Simulation summary

PBEsol gives Hf4C3Si in P63/mmc (remark: doubtful) a D(E) averaged from about 0.4 eV below to about 0.4 eV above EF of 0.196 states/eV per atom.
r2SCAN gives VSnSe4 in No. 10 a D(E) averaged from about 0.4 eV below to about 0.4 eV above EF of 0.508 states/eV per atom and a maximum spin magnetic moment on a single atom of 1.502 Bohr magnetons.
r2SCAN gives ZrTi9Ge6 in No. 38 (6 GPa) a D(E) averaged from about 0.4 eV below to about 0.4 eV above EF of 0.628 states/eV per atom.
PBEsol gives MgSc in R-3m a D(E) averaged from about 0.4 eV below to about 0.4 eV above EF of 1.074 states/eV per atom.
PBEsol predicts that TaNbC2 in No. 166 has a D(E) averaged from about 0.4 eV below to about 0.4 eV above EF of 0.333 states/eV per atom.
PBEsol+D3(BJ) predicts that tin in No. 74 has a D(E) averaged from about 0.4 eV below to about 0.4 eV above EF of 0.480 states/eV per atom.
r2SCAN predicts that Pt3Ni5Si4 in P3m1 has a D(E) averaged from about 0.4 eV below to about 0.4 eV above EF of 0.400 states/eV per atom.
PBE gives InAgO in No. 111 a D(E) averaged from about 0.4 eV below to about 0.4 eV above EF of 0.208 states/eV per atom.
PBE predicts that CuAsO in No. 62 has a D(E) averaged from about 0.4 eV below to about 0.4 eV above EF of 0.130 states/eV per atom.
r2SCAN predicts that Ti3Mo3Al2C4 in P3m1 (at 10 GPa) has a D(E) averaged from about 0.4 eV below to about 0.4 eV above EF of 0.382 states/eV per atom.
r2SCAN gives TaNb2C3 in C2/m (Immm order) a D(E) averaged from about 0.4 eV below to about 0.4 eV above EF of 0.342 states/eV per atom.
rSCAN predicts that Pd2Ni6Ge7Si in Pm has a D(E) averaged from about 0.4 eV below to about 0.4 eV above EF of 0.294 states/eV per atom.
r2SCAN predicts that WSn3Te8 in No. 187 (same cell size and shape as WMo3Te8) has a D(E) averaged from about 0.4 eV below to about 0.4 eV above EF of 0.562 states/eV per atom.
r2SCAN predicts that Co3Ni2Si10 in R-3m has a D(E) averaged from about 0.4 eV below to about 0.4 eV above EF of 0.211 states/eV per atom.
revPBE gives MoTa2VO8 in No. 8 (biaxially strained by -0.5% in the (001) plane) a D(E) averaged from about 0.4 eV below to about 0.4 eV above EF of 0.283 states/eV per atom, an electron spin polarization in an energy window around EF of 3.01 % and a maximum spin magnetic moment on a single atom of 1.998 Bohr magnetons.
PBE gives MnFe2Ni9 in No. 65 (biaxially strained by +1.5% in the (100) plane) a D(E) averaged from about 0.4 eV below to about 0.4 eV above EF of 0.799 states/eV per atom, an electron spin polarization in an energy window around EF of -36.34 % and a maximum spin magnetic moment on a single atom of 3.225 Bohr magnetons.
PBEsol gives spinel tricobalt tetrasulfide (biaxially strained by +0.75% in the (001) plane) a D(E) averaged from about 0.4 eV below to about 0.4 eV above EF of 0.602 states/eV per atom, a strain energy Es of 0.995 meV atom⁻¹ and an average in-plane stress (tensile positive) of 1.648 GPa.
PBE+D4 gives Sr4Bi3 in No. 220 (under +1.2% shear between [110] and [001]) (remark: doubtful) a D(E) averaged from about 0.4 eV below to about 0.4 eV above EF of 0.549 states/eV per atom.
LDA gives ZrTiV2O8 in No. 44 a D(E) averaged from about 0.4 eV below to about 0.4 eV above EF of 0.369 states/eV per atom, an electron spin polarization in an energy window around EF of 67.31 % and a maximum spin magnetic moment on a single atom of 0.728 Bohr magnetons.
r2SCAN+rVV10 gives TaNbW2S8 in No. 187 (same cell size and shape as TaNbW2Se8) (remark: doubtful) a D(E) averaged from about 0.4 eV below to about 0.4 eV above EF of 0.347 states/eV per atom.
PBEsol gives HgSi4 in Ccce (on the lattice of CuSi4) a D(E) averaged from about 0.4 eV below to about 0.4 eV above EF of 0.394 states/eV per atom and a max. Γ phonon freq. (computed cell) of 497.2 1/cm.
PBEsol predicts that Ni6GeSi5 in No. 25 (biaxially strained by -1.2% in the (001) plane) has a D(E) averaged from about 0.4 eV below to about 0.4 eV above EF of 0.281 states/eV per atom, a strain energy Es of 3.598 meV atom⁻¹ and an average in-plane stress (tensile positive) of -4.073 GPa.
PBE gives Ti12In2TlSn in No. 187 (+2.25% strain along [0001], no Poisson relaxation) a D(E) averaged from about 0.4 eV below to about 0.4 eV above EF of 1.224 states/eV per atom.
r2SCAN+rVV10 gives TiMo3S8 in P-6m2 (-3% biaxial strain in the (0001) plane, other dimensions held) (remark: doubtful: the average over energy may be far from the value at the Fermi level itself, and can even change the other way) a D(E) averaged from about 0.4 eV below to about 0.4 eV above EF of 0.113 states/eV per atom.
PBE gives Nb6WC2O5 in P3m1 a D(E) averaged from about 0.4 eV below to about 0.4 eV above EF of 0.335 states/eV per atom.
WC gives PdNi2 in No. 71 (NSP calculation) (remark: doubtful) a D(E) averaged from about 0.4 eV below to about 0.4 eV above EF of 2.070 states/eV per atom.
LDA gives Zr2TiMoS8 in P2/m (+1% uniaxial strain along [100]) a D(E) averaged from about 0.4 eV below to about 0.4 eV above EF of 0.408 states/eV per atom.
PBEsol predicts that WSMoO9 in No. 10 (remark: doubtful) has a D(E) averaged from about 0.4 eV below to about 0.4 eV above EF of 0.152 states/eV per atom.
PBEsol gives NbZrGe2O8 in No. 115 (4.5 GPa) (remark: doubtful) a D(E) averaged from about 0.4 eV below to about 0.4 eV above EF of 0.176 states/eV per atom.
PBEsol predicts that Ti3Hf3C4Si2 in No. 156 has a D(E) averaged from about 0.4 eV below to about 0.4 eV above EF of 0.282 states/eV per atom.
PBEsol gives TaNbW2 in No. 10 a D(E) averaged from about 0.4 eV below to about 0.4 eV above EF of 0.692 states/eV per atom.
PBE predicts that Ti3Ta3Al2C4 in No. 156 has a D(E) averaged from about 0.4 eV below to about 0.4 eV above EF of 0.328 states/eV per atom.